Computed values

With r²SCAN, we obtain for Co_Hf in monoclinic HfO2 (space group P2_1/c, monoclinic) (net magnetization 4 μB (q = -1), 3 μB (q = -2)) (remark: the host also self-traps holes; such values missed their lab check) an emission width at 0 K (hole capture at charge -2) of 0.48 eV.